Simulation summary

According to DFT (r2SCAN), a La-on-Y substitution (site 3 of 3) in trigonal ordered Mg0.5Zn1.5Y (space group P-3m1) (sublattice concentration 1/12) has a lattice constant a of 4.891 Å, a lattice constant c of 12.15 Å, a mean distance from the doped site to its 14 nearest neighbours of 3.279 Å and a change in volume per atom of 1.078 %.
At the PET-MAD-S 1.6+D3(BJ) (machine-learned potential) level, triclinic Cd3Hg3Mg2Se2Te6 (space group P1) shows a shear modulus (Hill average) of 11.94 GPa, a Young's modulus (Hill average) of 32.66 GPa, a highest zone-centre vibration of the computed cell of 279.0 cm⁻¹, an energy of mixing from MgCd3SeTe3 and MgHg3SeTe3 in the Cm structure of 0.796 meV/atom, a Poisson's ratio (Hill average) of 0.368 and a longitudinal speed of sound in a polycrystal of 3.071 km/s.
At the BEEF-vdW level, tetragonal Br2Cs2I4Th (space group I4/mmm) shows a formation energy of -1.8 eV/atom.
At the DFT (PBEsol) level, the (0001) surface of Ni3In (space group P63/mmc) (6.2 Å film) shows a density of states within about 0.2 eV of the Fermi level of 1.364 states/eV per atom and a largest spin moment on one atom of 0.344 μB.